Pb4Zr2Sb2O13 [Imm2], -2.4% uniaxial strain along [100] by PET-OMat-S (machine-learned potential) => volume per atom 14.8 A^3/atom
half-Heusler MgNiBi [F4̄3m], P = 3 GPa by PBE => density of states N(E) averaged over approximately EF ± 0.2 eV 0.481 states/eV per atom, Fermi-surface average of vF 6.766 10⁵ m/s
CrNbCSi [R3m], +2% isotropic strain within the (0001) plane by LAK => net magnetic moment μ 0.50 μB/atom
Sr2TiSnO6 [I4/m] by PBEsol0 => calculated energy band gap 5.18 eV
Sn₅Si [P3̄m1] by PBE => calculated energy band gap 0.00 eV
WSnSeTe3 [P3m1], on the lattice of WReSeTe3 by PBE+D3(BJ) => calculated energy band gap 0.00 eV
Cu4In7Sn [P-43m] by LDA => volume per atom 19.9 A^3/atom
LiNbO₂S [Cc] by LDA => calculated energy band gap 0.68 eV